1. GaAl2As3 in I-4m2: GFN1-xTB (tight binding) bulk modulus 63 GPa
2. Ag3SiP7 in P21/m: PET-OMat-S (machine-learned potential) bulk modulus 69 GPa
3. LaCeNiO4 in I4mm: PET-OMat-S (machine-learned potential) (remark: doubtful: it relaxed to a cell whose proportions differ from the given one's by over 8%) bulk modulus 141 GPa
4. NbFeSb in F-43m: PET-OMat-S (machine-learned potential) bulk modulus 145 GPa